DFT results

RPBE gives the (010) surface of Sc5Te2 [Cmcm] a RPBE ΔE_ads(*N) of -0.84 eV. RPBE gives a (101)-oriented L10 FeNi surface [P4/mmm] a RPBE ΔE_ads(*N) of -0.17 eV. RPBE gives a (10-12)-oriented Pr₃P₂Se surface [P-3m1] a RPBE ΔE_ads(*N) of 0.45 eV. RPBE predicts that the (11-21) surface of ZrCoSn [P-62m] has a RPBE ΔE_ads(*N) of -1.34 eV.